DFT results

Calculations on dissolved In in cubic gold dialuminide (AuAl2) in Fm-3m, no. 225 (Δμ_i ≤ 0 and vacancy E_f ≥ 0 as the only bounds on the rich limits, no limits from other compounds) with RPBE on r²SCAN geometries (remark: the same calculation in r2SCAN missed its lab check) yield an equilibrium activation energy of diffusion by Al vacancies, from its most stable site (Au-rich) of 1.54 eV and an equilibrium activation energy of diffusion by Al vacancies, from its most stable site (Al-rich) of 2.17 eV.
With RPBE on r²SCAN geometries, we obtain for dissolved Zr in cubic platinum dialuminide (PtAl2) in Fm-3m, no. 225 (Δμ_i ≤ 0 and vacancy E_f ≥ 0 as the only bounds on the rich limits, no limits from other compounds) (remark: the same calculation in r2SCAN missed its lab check) an equilibrium activation energy of diffusion by Al vacancies, from its most stable site (Pt-rich) of 1.55 eV and an equilibrium activation energy of diffusion by Al vacancies, from its most stable site (Al-rich) of 2.87 eV.
Calculations on dissolved Rh in Ni2Al3 in P-3m1 (rich limits set by the pure elements or spontaneous vacancies, ignoring other compounds) with RPBE on r²SCAN geometries (remark: the same calculation in r2SCAN missed its lab check; this route is in doubt) yield an equilibrium activation energy of diffusion by Al vacancies, from its most stable site (Ni-rich) of 3.28 eV and an equilibrium activation energy of diffusion by Al vacancies, from its most stable site (Al-rich) of 6.75 eV.
With optB86b-vdW on r²SCAN geometries, we obtain for dissolved Zr in cubic scandium trialuminide (Al3Sc) in Pm-3m, no. 221 (Δμ_i ≤ 0 and vacancy E_f ≥ 0 as the only bounds on the rich limits, no limits from other compounds) (remark: the same calculation in r2SCAN missed its lab check; this route is in doubt) an equilibrium activation energy of diffusion by Al vacancies, from its most stable site (Al-rich) of 5.45 eV and an equilibrium activation energy of diffusion by Al vacancies, from its most stable site (Sc-rich) of 2.25 eV.
Calculations on dissolved Sc in tetragonal copper dialuminide (CuAl2) in I4/mcm, no. 140 (Δμ_i ≤ 0 and vacancy E_f ≥ 0 as the only bounds on the rich limits, no limits from other compounds) with optB86b-vdW on r²SCAN geometries (remark: the same calculation in r2SCAN missed its lab check; this route is in doubt) yield an equilibrium activation energy of diffusion by Al vacancies, from its most stable site (Cu-rich) of 1.66 eV and an equilibrium activation energy of diffusion by Al vacancies, from its most stable site (Al-rich) of 1.90 eV.